- ScFe2P2 in #139: r²SCAN reflectance at 450 nm 41 %, reflectance at 550 nm 44 %, reflectance at 633 nm 42 %, reflectance at 650 nm 42 %